Computed values

- zirconium(IV) sulfide in P6$_3$mc, #186, selenium-on-sulfur substitution (site 1 of 2), on 1 of 16 sublattice sites: r2SCAN+D3(BJ) substitution energy 0.48 eV
- ordered Hg$_{0.5}$Zn$_{0.5}$Te in I$\bar{4}$2d, #122, bismuth-on-tellurium substitution, on 1 of 16 sublattice sites: HSE06 substitution energy 1.85 eV